First-principles data

formula	symmetry	functional	remark	mixing energy relative to ScPtSb and ScNiSb in the F-43m structure [meV/atom]
Sc₄Ni₃PtSb₄	P-43m	DFT-HSE06	doubtful: it includes the strain energy of another functional's geometry	13.02